Simulation summary

VASP (HSE06) predicts that the Si(111) surface with 2/3 ML Br and 1/3 ML NC has a surface ionization potential of 6.83 eV and an electron affinity energy of 5.66 eV. VASP (HSE06) predicts that F on the Si face of 3C-SiC(111) at −0.5% strain has a surface ionization potential of 9.16 eV. VASP (HSE06) predicts that ⅓ F + ⅓ H + ⅓ NC on diamond (111) has a surface ionization potential of 9.22 eV and an electron affinity energy of 3.91 eV. HSE06 hybrid DFT gives the Ge(111) surface with 2/3 ML CF3 and 1/3 ML As at a strain of +3% a surface ionization potential of 6.09 eV. HSE06 hybrid DFT gives diamond (111) with mixed Cl/F/H termination (1/3 ML each) under +1.5% strain a surface ionization potential of 6.77 eV and an electron affinity energy of 1.56 eV. HSE06 hybrid DFT predicts that ⅓ CF3 + ⅓ CH3 + ⅓ CN on Ge(111) has a surface ionization potential of 6.53 eV. VASP (HSE06) predicts that ⅓ H + ⅓ OH + ⅓ SH on Si(111) at +2.8% strain has a surface ionization potential of 5.10 eV and an electron affinity energy of 4.13 eV. Our DFT code (r2SCAN) predicts that fluorine on the (111) surface of germanium has a surface ionization potential of 7.22 eV. VASP (HSE06) gives −1.7%-strained Si(111) with a 1:1:1 mixed CH3/H/I termination a surface ionization potential of 4.93 eV and an electron affinity energy of 3.93 eV. HSE06 hybrid DFT gives F on Si(111) at +1% strain a surface ionization potential of 7.02 eV. Our DFT code (r2SCAN) predicts that ⅔ CN + ⅓ I on the Si face of 3C-SiC(111) at −1% strain has a surface ionization potential of 8.71 eV and an electron affinity energy of 7.07 eV. VASP (HSE06) predicts that the Si(111) surface with 2/3 ML H and 1/3 ML OH has a surface ionization potential of 4.86 eV and an electron affinity energy of 3.69 eV. Our DFT code (r2SCAN) predicts that the silicon face of cubic SiC(111) functionalized with an equimolar monolayer of bromine, CN and iodine and strained by +3% has a surface ionization potential of 7.43 eV and an electron affinity energy of 5.92 eV. HSE06 hybrid DFT predicts that the silicon face of cubic SiC(111) functionalized with an equimolar monolayer of arsenic, CCH and hydrogen and strained by −3% has a surface ionization potential of 4.82 eV. Our DFT code (r2SCAN) gives F-terminated Si-face 3C-SiC(111) under +2.5% strain a surface ionization potential of 8.33 eV. HSE06 hybrid DFT gives a 2:1 CN:As mixed monolayer on the silicon face of cubic (3C) SiC(111) strained by −0.5% a surface ionization potential of 10.3 eV and an electron affinity energy of 8.10 eV.